formula	symmetry	system	theory	remark	migration barrier for O by vacancies along the easiest path [eV]
Ba₇Mn₆O₁₉	C2/m	-	r²SCAN (on a learned potential's structures, which DFT didn't relax again where its forces were small, with any size correction from that potential's own relaxations)	-	1.01
BiInO₄	P2/c	ion: O, by: vacancy, directions: 1	r²SCAN (on a learned potential's structures, which DFT didn't relax again where its forces were small, with any size correction from that potential's own relaxations)	-	0.99
BaNb2O6	Pbam	-	r²SCAN (on a learned potential's structures, which DFT didn't relax again where its forces were small, with any size correction from that potential's own relaxations)	here with no correction for the supercell's size	0.50
Ra₄CoO₆	R-3c	-	r²SCAN (on a learned potential's structures, which DFT didn't relax again where its forces were small, with any size correction from that potential's own relaxations)	-	0.39
ZnMnGe₂O₆	R3	ion: O, by: vacancy, directions: 1	r²SCAN (on a learned potential's structures, which DFT didn't relax again where its forces were small, with any size correction from that potential's own relaxations)	-	0.96
sodium niobate	Pna2₁	-	r²SCAN (on a learned potential's structures, which DFT didn't relax again where its forces were small, with any size correction from that potential's own relaxations)	here with no correction for the supercell's size	0.40
SrZnO2	Pnma	-	r²SCAN (on a learned potential's structures, which DFT didn't relax again where its forces were small, with any size correction from that potential's own relaxations)	-	0.93
Sr₂MoO₄	Cmce	ion: O, by: vacancy, directions: 1	r²SCAN+U+rVV10 (on a learned potential's structures, which DFT didn't relax again where its forces were small, with any size correction from that potential's own relaxations)	here with no correction for the supercell's size	0.53
potassium tellurate	I4/mmm	-	r²SCAN (on a learned potential's structures, which DFT didn't relax again where its forces were small, with any size correction from that potential's own relaxations)	-	0.14
LaAuO₃	Pbcm	-	r²SCAN (on a learned potential's structures, which DFT didn't relax again where its forces were small, with any size correction from that potential's own relaxations)	here with no correction for the supercell's size	0.91
MoAs₂O₇	P2₁/c	-	r²SCAN+U+rVV10 (on a learned potential's structures, which DFT didn't relax again where its forces were small, with any size correction from that potential's own relaxations)	here with no correction for the supercell's size	1.52
Ba₂Ir₃O₈	C2/m	-	r²SCAN (on a learned potential's structures, which DFT didn't relax again where its forces were small, with any size correction from that potential's own relaxations)	-	1.90
copper chromite	I4₁/amd	-	r²SCAN+U (on a learned potential's structures, which DFT didn't relax again where its forces were small, with any size correction from that potential's own relaxations)	-	1.42
nickel metasilicate	R-3	ion: O, by: vacancy, directions: 1	r²SCAN+U+rVV10 (on a learned potential's structures, which DFT didn't relax again where its forces were small, with any size correction from that potential's own relaxations)	-	1.22
Sr2MnTiO5	Ima2	-	r²SCAN+U (on a learned potential's structures, which DFT didn't relax again where its forces were small, with any size correction from that potential's own relaxations)	here with no correction for the supercell's size	0.35
Ca2MnFeO5	Pnma	-	r²SCAN+U (on a learned potential's structures, which DFT didn't relax again where its forces were small, with any size correction from that potential's own relaxations)	here with no correction for the supercell's size	1.34